Task: estimate the DFT (LDA) result for a Sb substitutional on Te (4-fold site) in K6InTe4Cl [P63mc, No. 186] (substituted fraction x = 1/8).
Answer: total spin moment m_s of the cell 1 Bohr magnetons and maximum site-projected spin moment 0.249 Bohr magnetons